Calculated properties

With r2SCAN+rVV10, we obtain for single Sn atom on Se-deficient freestanding monolayer 1T-PtSe$_{2}$, with a closest pair of Se atoms removed from the top and bottom surfaces (where it lands) (remark: this method missed its lab check) a distance from the sheet's mid-plane of 1.89 Å.

Calculations on the reaction CHCHCCH2O* + O* → CHCHCCHO* + OH* on Ru(10-15) with r2SCAN+rVV10//rev-vdW-DF2 (remark: not checked against measurements) yield a reaction energy (each species adsorbed separately) of -0.08 eV.

With r2SCAN+rVV10, we obtain for vacancy-compensated Cr-doped Pca2₁ ZrO$_{2}$, Cr on 18.8% of cation sites and vacancies on 4.69% of O sites (stress-free, one quasi-random Zr26Cr6O61 cell, single domain, axis 1 the long one and 3 along the polarization as counted from fluorite) (remark: not checked against measurements; the polar phase is strongly distorted) an elastic constant C44 of 75 GPa, an elastic constant C55 of 45 GPa and an elastic constant C66 of 85 GPa.

Calculations on an m-ZrO$_{2}$ (111) slab in vacuum (P21/c, 5 cation layers) (with 5 H2O taken up on each face per 49 Å² cell) with r2SCAN+rVV10 (remark: not checked against measurements) yield a spacing between cation layers 1 and 2 (counted from the surface, mean of both faces) of 2.842 Å and a spacing between cation layers 2 and 3 (counted from the surface, mean of both faces) of 2.846 Å.

Calculations on a Zn atom (with a share of the trapped electrons; neighbours O at 1.99, 2.04, 2.04 and 2.19 Å; nearest metal In at 2.67 Å; 2.19 Å from the defect) at an O vacancy holding one H (charge -1; as H on metal; the missing O was bonded to 2 In, 1 Ga and 1 Zn; nearest metals In at 2.1 Å, Ga at 2.1 Å, Zn at 2.2 Å, In at 2.3 Å and Zn at 3.3 Å) in InGaZnO$_{4}$ in the amorphous state with LAK ΔSCF on r2SCAN geometries (remark: not checked against measurements; a learned potential made the glass; it may ionize in a larger cell; metals trap two of the electrons, and in HSE06 such forms are almost never as stable as charge +1; without the cell's charged background, about 0.2 eV higher per unit of positive charge) yield a core-level Zn 2p binding-energy shift (relative to its element's mean in the defect-free film) of -0.46 eV.

With LAK + Landauer transport, we obtain for the bcc Mo Σ3 (111)[1$\bar{1}$0] symmetric tilt GB with C at the boundary (interstitial, 2.91 solute atoms per nm²) (remark: the same calculation in r2SCAN missed its lab check on pure metals' clean boundaries; may not be converged) a specific resistance added to the clean boundary's of 0.094 fΩ m², a specific resistance of 0.901 fΩ m², a mean electron reflection probability of 51.2 % and a Landauer conductance per area of 0.5679 ×10¹⁵ S/m².

Calculations on polar orthorhombic (Pca21) HfO2 with Ce on 6.25% of the cation sites ((111) film at -2% biaxial strain, one quasi-random Hf30Ce2O64 cell, single domain, axis 1 the long one and 3 along the polarization as counted from fluorite) with r2SCAN+rVV10 (remark: not checked against measurements) yield an elastic constant C11 of 440 GPa, an elastic constant C22 of 424 GPa, an elastic constant C33 of 404 GPa, an elastic constant C23 of 148 GPa, an elastic constant C13 of 144 GPa and an elastic constant C12 of 184 GPa.

With r2SCAN+rVV10, we obtain for rutile TiO$_{2}$–ZrO$_{2}$ with (100) superlattice ordering (3 and 3 cation planes in turn, stress-free, space group P2) (remark: not checked against measurements) a mean bond length of Ti of 1.932 Å, a shortest bond of Ti of 1.843 Å, an effective coordination number of Ti of 5, a largest displacement of Ti from its ideal site of 0.28 Å, a mean bond length of Zr of 2.086 Å and a shortest bond of Zr of 2.070 Å.

Calculations on an O atom (bonded to 3 In and 1 Zn; 3.08 Å from the defect) at interstitial H (charge -1; as H on metal; nearest metals In at 1.9 Å, In at 2.0 Å, Zn at 3.1 Å, Zn at 3.3 Å and Zn at 3.5 Å) in a-In–Ga–Zn–O with cation ratio In:Ga:Zn = 2:1:2 with r2SCAN meta-GGA (remark: such values missed their lab check; a learned potential made the glass; usually not the lowest form at this charge; includes a lasting rearrangement of the glass) yield a quadrupole coupling C_Q of ¹⁷O of -1.71 MHz and a field-gradient asymmetry η of 0.50.

With GGA-PBEsol, we obtain for perovskite (BaTiO$_{3}$)_8 containing 3 substitutional Ca at Ba positions (one quasi-random cell, stress-free, space group Pmm2, pseudocubic axes a ≤ b ≤ c) (remark: the same calculation in r2SCAN+rVV10 missed its lab check; the perovskite cell's tilts and polarity may come from its cation order; the cell is polar, so this may be a frozen ferroelectric's response) a soft-mode frequency along a of 112 cm-1, a soft-mode frequency along b of 96 cm-1, a soft-mode frequency along c of 171 cm-1, a soft-mode share of the ionic permittivity along a of 0.14, a soft-mode share of the ionic permittivity along b of 0.28 and a soft-mode share of the ionic permittivity along c of 0.40.

With ωB97M(2)//PBE0-D3(BJ), we obtain for the gas-phase reaction WCl5 + SiH4 → WHCl4 + SiH3Cl (remark: not checked against measurements; spin-orbit coupling is treated only roughly) a reaction enthalpy at 298 K of 8.3 kJ/mol.

Calculations on the reaction OctSH → C8H17S* + H* (by S-H scission, opening one of the surface's Si-N bonds; OctSH = 1-octanethiol) on amorphous Si3N4 with 4.3 NH2 and 4.3 NH per nm² (2.33 nm² cell) with r2SCAN+rVV10 (remark: not checked against measurements; its edge-sharing tetrahedra may be unusually reactive; one patch of a glass that a learned potential made; the slab has a lower form) yield a reaction energy (from the separated reactants to the adsorbed products) of -0.68 eV.

Calculations on gaseous BaCl2 (name: barium dichloride) with ωB97M-V//ωB97X-D3(BJ) yield a Cl 3p share of the orbital emptied by vertical ionization of 95 % and a root-mean-square radius of the orbital emptied by vertical ionization of 2.7 Å.

With HSE06 hybrid DFT, we obtain for interstitial B in monoclinic HfO2 [P21/c] (charge +2, spin 1/2, about C1 symmetry) (remark: this charge is never the stable one) a net spin on all the B atoms of 0.50 electrons, a net spin on all the Hf atoms of 0.16 electrons and a net spin on all the O atoms of 0.34 electrons.

With r2SCAN meta-GGA, we obtain for a substitutional nitrogen impurity (N_O) in amorphous In-Ga-Zn-O of composition In:Ga:Zn = 4:1:1 (at an O site originally bonded to In at 2.14 Å, In at 2.18 Å, In at 2.24 Å, In at 2.40 Å, Fermi level at the conduction band minimum, against ½N2 and ½O2) (remark: a learned potential made the glass; not checked against measurements, and a related check on crystals missed; one site in one model) a formation energy (charge +1) of 5.40 eV and a formation energy (charge -1) of 4.44 eV.

Calculations on an In atom (bonded to 7 O; to 6 O without the defect; 2.66 Å from the defect) at interstitial H (charge +1; as a hydroxyl; nearest metals In at 2.6 Å, In at 2.7 Å, In at 2.8 Å, Ga at 2.9 Å and In at 3.5 Å) in amorphous In-Ga-O with In:Ga = 3:1 with r2SCAN meta-GGA (remark: such values missed their lab check, which had only other elements; a learned potential made the glass) yield a quadrupole coupling C_Q of ¹¹⁵In of 242 MHz and a field-gradient asymmetry η of 0.45.

Calculations on an O atom (bonded to 4 In at 2.06 to 2.24 Å) in amorphous In-Zn-O with In:Zn = 5:1 (defect-free, quenched sample 2) with r2SCAN with semicore states (remark: such values missed their lab check; a learned potential made the glass) yield a quadrupole coupling C_Q of ¹⁷O of 2.14 MHz.

Calculations on Mg and Zr co-doped wurtzite AlN (8.33% and 8.33% of cation sites, respectively) ((0001) film at +2% biaxial strain, one quasi-random Al40Mg4Zr4N48 cell, single domain) with r2SCAN meta-GGA (remark: not checked against measurements) yield a piezoelectric constant e33 of 2.37 C/m², a piezoelectric constant e31 of -0.53 C/m², a piezoelectric constant e15 of -0.17 C/m² and a piezoelectric constant e31,f of a clamped film of -1.59 C/m².

Calculations on the reaction Al-N + H2O → Al-OH + H-N of one molecule with one Al-N bond in AlN in the amorphous state (at one 1.86 Å bond picked for a low transition state, with the attacked Al bonded to 4 N, and the leaving N to 4 Al at angles of 86°, 107° and 162° to the bond) with rev-vdW-DF2 on r2SCAN+rVV10 geometries (remark: the same calculation in r2SCAN+rVV10 missed its lab check on reaction energies; a learned potential made the glass; other bonds change too; the search is unsure in glasses with a metal; the molecule falls apart with no barrier; the attacked bond doesn't fully break) yield a reaction energy (from the free gas and the empty glass, negative if favourable) of -1.49 eV.

Calculations on an In atom (neighbours O at 2.08, 2.11, 2.16, 2.21, 2.23 and 2.51 Å; nearest metal Zn at 3.00 Å; 3.27 Å from the defect) at interstitial H (charge 0; as H on metal; nearest metals Zn at 1.8 Å, Zn at 1.8 Å, In at 2.9 Å, In at 3.0 Å and Zn at 3.2 Å) in amorphous In-Zn-O with In:Zn = 1:1 with LAK on r2SCAN geometries (remark: a learned potential made the glass; the structure isn't a minimum in HSE06; the isotropic part lacks core polarization; this form is never the stable one in HSE06) yield an isotropic ¹¹⁵In hyperfine coupling of -47.5 MHz, a principal ¹¹⁵In hyperfine value (smallest in size) of -46.5 MHz, a principal ¹¹⁵In hyperfine value (middle in size) of -47.2 MHz and a principal ¹¹⁵In hyperfine value (largest in size) of -48.8 MHz.

Calculations on B adsorbed on Ni/Si-terminated NiSi(111) (axes b < a < c, 1.3 B atoms/nm², most stable site) with BEEF-vdW on rescaled rev-vdW-DF2 geometries (remark: the same calculation in rev-vdW-DF2 missed its lab check on pure metals) yield an adsorption energy (B taken from gaseous BH3 minus 3/2 H2, negative if exothermic) of -0.87 eV.

Calculations on the gas-phase reaction SiH3OCH(CH3)2 → SiH3OCHCH3 + CH3 with r2SCAN+rVV10//PBE0-D3(BJ) (remark: not checked against measurements) yield a reaction enthalpy at 298 K of 327.8 kJ/mol.

Calculations on the breakup of the free negative ion Ti(OH)⁻ into OH and a singly charged titanium anion with ωB97M-V//ωB97X-D3(BJ) (remark: not checked against measurements) yield a dissociation energy at 0 K of 5.11 eV.

Calculations on atomic I coadsorbed with a pre-existing Si adlayer (7.3 atoms nm⁻²) on Si-terminated tetragonal MoSi$_{2}$(112) (1.24 nm² cell) with rev-vdW-DF2 (remark: the surface itself rearranges; the layer rearranges into a lower form than its reference; the search may have missed a lower arrangement of the layer) yield a net Bader charge on the adsorbate of -0.44 e, a work function change on adsorption of 0.06 eV and a highest harmonic wavenumber of the adsorbate of 127 cm-1.